| Crystal | Symmetry | System | Theory | Remark | Result | lab value |
|---|---|---|---|---|---|---|
| KFeMo2O8 | #147 | - | r²SCAN+rVV10 | - | calculated max. energy gap near EF 1.912 eV; calculated energy gap between occupied and unoccupied states 1.912 eV | - |
| SiC2N4 | #224 | Au_Si, 1 of 8 replaced | HISS | - | calculated max. energy gap near EF 4.533 eV; total spin magnetic moment of the cell 3 μB; largest atomic spin magnetic moment 1.010 μB | - |
| MnTiVSe4 | #1 | Sn_Ti, 1 of 4 replaced | sX-LDA | - | calculated max. energy gap near EF 0.951 eV; calculated energy gap between occupied and unoccupied states 0.951 eV; total spin magnetic moment of the cell 0.000 μB; largest atomic spin magnetic moment 4.682 μB | - |
| As2Te3 | #2 | Si_As, 1 of 14 replaced | r²SCAN+D3(BJ) | doubtful | calculated max. energy gap near EF 0.327 eV; calculated energy gap between occupied and unoccupied states 0.000 eV | undoped As2Te3 (amorphous): optical gap 0.83 eV (298 K, from (αħω)^1/2 extrapolation) |
| BeCdSe2 | #115 | V_Cd (q = 0), 32-atom supercell | HSE06 | - | calculated max. energy gap near EF 1.693 eV; calculated energy gap between occupied and unoccupied states 0.557 eV; total spin magnetic moment of the cell 1.998 μB; largest atomic spin magnetic moment 0.270 μB | - |
| Mg2Pb2Se3Te | #1 | - | BEEF-vdW | - | calculated max. energy gap near EF 1.177 eV; calculated energy gap between occupied and unoccupied states 1.177 eV | - |
| K5AuCl4 | C2/m | - | HISS | - | calculated max. energy gap near EF 3.999 eV; calculated energy gap between occupied and unoccupied states 3.999 eV | - |
| 2H-SnS2 | P-3m1 | neutral S-on-Sn antisite, 27-atom cell | LDA | - | calculated max. energy gap near EF 1.336 eV; calculated energy gap between occupied and unoccupied states 1.336 eV | undoped SnS2 (hexagonal, P-3m1): band gap 2.3 eV |
| SrTa4O11 | #182 | Ge_O (site 3 of 3), 1 of 22 replaced | PBEsol | - | calculated max. energy gap near EF 2.301 eV; calculated energy gap between occupied and unoccupied states 0.563 eV | - |
| KTaO3 | #221 | Sr_K, 1 of 8 replaced | HSE06 | - | calculated max. energy gap near EF 3.583 eV; calculated energy gap between occupied and unoccupied states 0.000 eV | undoped KTaO3 (perovskite, Pm-3m): band gap 3.5 eV |
| Bi2O2S | #15 | - | LDA | - | calculated max. energy gap near EF 1.216 eV; calculated energy gap between occupied and unoccupied states 1.216 eV | - |
| BeAg2GeS4 | #82 | - | HSE06 | - | calculated max. energy gap near EF 2.689 eV; calculated energy gap between occupied and unoccupied states 2.689 eV | - |